Computed values

* aqueous cleavage of the Si-O bond of Si(OH)3-OAl(OH)3⁻ (a cluster model of a silicate of Al) by HF with H3O⁺, 3 extra explicit H2O, [preassociated etchant] = 1 M, associative mechanism: LC-ωPBE-D3(BJ)/SMD//B3LYP-D4 (remark: this method missed its lab check; includes the metal's uptake of water; the metal may hold too few waters; forms with a further bridge, which can be much lower, were left out) Gibbs free energy of the fourth intermediate (adduct) relative to the separated reactants at 25 °C -18.6 kJ/mol, ΔG_PC relative to isolated reactants (T = 25 °C) -31.0 kJ/mol
* silicon nitride wet-etch step in which aqueous HF with HCl breaks the Si-N bond of the model cluster Si(NH2)2(OH)-N(SiH3)2, 3 extra explicit H2O, [preassociated etchant] = 1 M, associative mechanism: PBE0-D3(BJ)/SMD//B3LYP-D4 (remark: this method missed its lab check) Gibbs free energy of the fourth intermediate (adduct) relative to the separated reactants at 25 °C -64.8 kJ/mol, free energy of the fifth transition state (hydrogen transfer) with respect to the isolated reactants at 25 °C -39.9 kJ/mol, relative Gibbs energy of intermediate 5 (adduct, 25 °C, separated reactants = 0) -91.5 kJ/mol, free energy of the sixth transition state (Si-N bond breaking) relative to the isolated reactants at 25 °C -73.7 kJ/mol, ΔG_PC relative to isolated reactants (T = 25 °C) -132.2 kJ/mol
* Si-O bond-breaking step in wet etching of SiO2 (modeled by the Si(OSiH3)2F-OSiH3 cluster) by liquid water, neat H₂O, associative path, 3 added explicit H₂O: DLPNO-CCSD(T)/CBS//B3LYP-D4 plus ωB97M-V/SMD solvation (remark: this method missed its lab check) Gibbs free energy of the fourth intermediate (adduct) relative to the separated reactants at 25 °C 63.5 kJ/mol
* Ge–N bond cleavage in GeF3-NHGe(OH)3 (a cluster model of an oxidized germanium nitride surface) by HCl in aqueous solution, 3 extra explicit H2O, [preassociated etchant] = 1 M, associative mechanism: PBE0-D3(BJ)/SMD//B3LYP-D4 (remark: this method missed its lab check) Gibbs free energy of the fourth intermediate (adduct) relative to the separated reactants at 25 °C -47.4 kJ/mol, ΔG_PC relative to isolated reactants (T = 25 °C) -59.4 kJ/mol